First-principles data

## Cu1 Sr2 Zn1 (R3m), keeping the Sr2PtZn lattice
PET-OMat-S (machine-learned potential) results
remark: without LO-TO splitting
ω_max(Γ): 153 1/cm

## ZrTaSi (I4/mmm)
DFT (PBEsol) results
cell volume per atom: 17.7 Å3/atom

## Cd2 Pb1 Te3 (Cc)
DFT (r2SCAN) results
harmonic average of the effective mass of holes over crystal directions: 0.659 m₀
G_Hill: 4.24 GPa
Hill-averaged Young's modulus: 12.03 GPa
Hill-averaged Poisson ratio: 0.420
speed of sound (longitudinal, polycrystalline): 2.283 km/s

## Lu2BiSbO6 (R3)
DFT (PBEsol) results
compression modulus: 38 GPa

## Si1 Ta1 Ti1 (I4/mmm)
hybrid DFT (HSE06) results
cell volume per atom: 15.5 Å3/atom

## Mg3 Se1 Te4 Zn2 (R3m)
PET-OMAD-S (machine-learned potential) results
heat of formation: -0.67 eV atom⁻¹

## GaAlP2 (P21/m)
DFT (r2SCAN) results
heat of formation: -0.41 eV atom⁻¹

## Ca4 Cl1 I1 N2 (R-3m)
DFT (PBEsol) results
low-frequency dielectric constant: 14.2

## Sn4AsI2Br3 (C2/m)
DFT (PBEsol) results
compression modulus: 20 GPa

## In2 N1 P1 (P3m1), -1.5% isotropic strain within the (0001) plane
LAK results
cell volume per atom: 20.7 Å3/atom

## Hf2 In1 (P6_3/mmc)
revTPSS results
DOS within ~0.4 eV of EF: 0.985 states/eV per atom

## Ag1 Al4 (R-3m), keeping the CoAl4 lattice
HISS results
calculated band gap: 0.00 eV

## H2 Se1 Zr1 (R3m)
DFT (r2SCAN) results
remark: doubtful
electron effective mass m*: 0.36 m₀

## C1 Hf2 N3 Zr2 (Cmmm)
DFT (r2SCAN) results
unit-cell edge length a: 6.494 Å
unit-cell edge length b: 9.177 Å
unit cell dimension c: 3.239 Å
volumetric mass density: 10.21 g cm⁻³
mean NN distance: 2.283 Å

## Cu2 Ge1 O4 (Fddd), +1% isotropic strain within the (110) plane
DFT (PBEsol) results
remark: doubtful: it relaxed to a cell whose proportions differ from the given one's by over 8%
cell volume per atom: 11.1 Å3/atom

## Al4 Ta1 Ti2 (I4/mmm)
r2SCAN+SOC results
heat of formation: -0.31 eV atom⁻¹

## Cu1 Mo2 Ru1 (Fm-3m)
BEEF-vdW results
cell volume per atom: 14.7 Å3/atom

## Cd4 S1 Se3 Te2 Zn2 (C2)
DFT (PBEsol) results
lowest zone-centre optic mode frequency (negative when imaginary): 37.79 1/cm

## Ag2 Cl6 Na1 Sc1 (R3)
DFT (r2SCAN) results
lowest zone-centre optic mode frequency (negative when imaginary): 36.02 1/cm
ε∞ (isotropic average): 3.424
orientationally averaged refractive index in the long-wavelength limit: 1.850
ne − no: -0.040

## Bi2 Nb3 Ti1 V2 (I4mm)
hybrid DFT (HSE06) results
heat of formation: 0.03 eV atom⁻¹

## Ge3 Se4 Si1 Th4 (C2/m)
DFT (PBEsol) results
DOS within ~0.4 eV of EF: 0.239 states/eV per atom
G_Hill: 55.88 GPa
Hill-averaged Young's modulus: 141.3 GPa
highest Γ-point phonon frequency of the simulation cell: 284.8 1/cm
Hill-averaged Poisson ratio: 0.264
speed of sound (longitudinal, polycrystalline): 4.429 km/s

## B1 Cu1 S2 (I-42d), (110) biaxial strain, ε∥ = +3%, ε⊥ = 0
DFT (PBEsol) results
remark: without LO-TO splitting
ω_max(Γ): 623 1/cm

## Al1 Cu1 Pd1 Rh1 (F-43m), at 3 GPa
SOGGA results
lowest zone-centre optic mode frequency (negative when imaginary): 188.5 1/cm

## As4 Ca1 Sr5 (P-3m1)
MVS results
harmonic average of the effective mass of holes over crystal directions: 0.467 m₀